Computed values

Formula; Space group; Case; Theory; Remark; Result; expt.
Rb4AuBr3; Cmmm; -; BEEF-vdW; -; average electron effective mass 0.63 m_e; -
Ba2AsPS6; R3, #146; -; MACE-MPA-0+D3(BJ) (machine-learned potential); doubtful; wavenumber of the lowest-lying optical phonon at the Brillouin zone centre (negative if imaginary) -45.34 cm^-1; -
Ti4CO; P2/m; -; HSE06; without LO-TO splitting; highest-frequency Γ mode without LO–TO splitting 664 cm^-1; -
CaRuO4; I41/a, #88; -; HSE06; without LO-TO splitting; highest-frequency Γ mode without LO–TO splitting 874 cm^-1; -
tetragonal Fe2B; -; P = 8 GPa; HSE06; -; calculated band gap 0.0 eV; Fe2B (I4/mcm) at ambient pressure: band gap 0 eV (a metal, no gap)
NbReMo2Se8; Pmm2, #25; biaxial ε_∥ = -1.5%, (010) plane; LDA; -; calculated band gap 0.0 eV; -
K2ScBO4; I-4, #82; -; AM05; -; calculated direct band gap 4.020 eV; -
CsRbGeBr4; I4mm, #107; -; PET-MAD-S 1.6 (machine-learned potential); -; cell volume per atom 38 Å³ per atom; -
YRhBC; P4/nmm, #129; -; r²SCAN; -; "ρ_ph(300 K) in the ab plane 13.07 μΩ·cm; ρ_ph(300 K) along c 18.56 μΩ·cm; e-ph coupling constant 0.338; electron MFP at 300 K 9.722 nm"; -
Y4Al3N7; R3m, #160; -; PBEsol; -; cell volume per atom 12 Å³ per atom; -
Ca2CoPtN; P4/mmm; -; HSE06; -; "density of states N(E) averaged over approximately E_F ± 0.2 eV 0.248 states/eV per atom; G_VRH 48.12 GPa; E_Hill 123.2 GPa; C11 143.6 GPa; C12 35.25 GPa; C13 52.91 GPa"; -
Nb2Sn; Cmmm, #65; -; r²SCAN; -; wavenumber of the lowest-lying optical phonon at the Brillouin zone centre (negative if imaginary) 91.44 cm^-1; -
Cs2SiAsP; Ima2, #46; -; evGW@r2SCAN; -; calculated band gap 2.6 eV; -
ordered Sr0.5Ca0.5S; P4/mmm, #123; -; r2SCAN+D3(BJ); -; calculated direct band gap 2.816 eV; -
La2Ni2Zn; Immm, #71; -; r2SCAN+rVV10; -; cell volume per atom 20 Å³ per atom; -
Au2InSnBiSb; P-4m2, #115; -; HSE06; -; cell volume per atom 26 Å³ per atom; -
VMoSi3Ge; Cm, #8; biaxial ε_∥ = +1.5%, (100) plane; PBEsol; without LO-TO splitting; highest-frequency Γ mode without LO–TO splitting 400 cm^-1; -
V2CrFe; Fm-3m; -; PBEsol; -; cell volume per atom 12 Å³ per atom; -
BaCaLi2P2; P-3m1, #164; -; PET-MAD-S 1.6 (machine-learned potential); -; "C44 35.93 GPa; Hill-averaged Poisson ratio 0.219; longitudinal sound velocity v_l (polycrystalline) 5.258 km/s; polycrystalline transverse sound velocity 3.155 km/s; Debye temperature from elastic wave velocities 370.4 K"; -
ScTaN2; P63/mmc, #194; -; HSE06; doubtful; calculated band gap 0.2 eV; -
TiAuZnAl; Pmmm; -; r2SCAN+SOC; -; cell volume per atom 16 Å³ per atom; -
CsCl-type MnPd; -; +2.4% (001) biaxial strain, out-of-plane dimension fixed; SCAN; not the ground state; "density of states N(E) averaged over approximately E_F ± 0.2 eV 0.482 states/eV per atom; spin polarization near the Fermi level -41.28 %; highest spin moment of any atom 4.192 μ_B"; unstrained MnPd (P4/mmm): ordered moment 4.4 μB (for Mn, neutron diffraction)
Ti5Ru3; P4/mmm, #123; -; PBEsol; -; "wavenumber of the lowest-lying optical phonon at the Brillouin zone centre (negative if imaginary) 86.00 cm^-1; ρ_ph(300 K) in the ab plane 12.19 μΩ·cm; ρ_ph(300 K) along c 55.86 μΩ·cm; e-ph coupling constant 0.272; electron MFP at 300 K 8.507 nm"; -
Hf5Al; Cmmm, #65; -; r²SCAN; -; density of states N(E) averaged over approximately E_F ± 0.2 eV 0.957 states/eV per atom; -